Ru_4 on Si(111) terminated with 1 ML CH$_{3}$, counted as one CH$_{3}$ per top Si atom, putative global minimum, unreacted with the surface; DFT-PBEsol (remark: the same calculation in r2SCAN+rVV10 missed its lab check; may include a change of the surface itself; an atom lies within the surface; the lowest form lies wholly beneath the top layer; the flat form isn't level); E$_{f}$/atom, referenced to the bulk metal 0.48 eV; E$_{b}$ = (E$_{slab}$ + n E$_{atom}$ − E$_{cluster}$/slab)/n 7.28 eV; energy required to break up into separate 2- and 2-atom clusters on the surface 2.37 eV
Co_6 cluster on the clean m-WO$_{3}$(001) surface, putative global minimum, unreacted with the surface; DFT-PBEsol (remark: the same calculation in r2SCAN+rVV10 missed its lab check; an atom lies within the surface); E$_{f}$/atom, referenced to the bulk metal 1.46 eV; E$_{b}$ = (E$_{slab}$ + n E$_{atom}$ − E$_{cluster}$/slab)/n 4.36 eV; energy required to break up into separate 4- and 2-atom clusters on the surface 0.04 eV; energy required to break up into separate 3- and 3-atom clusters on the surface 1.18 eV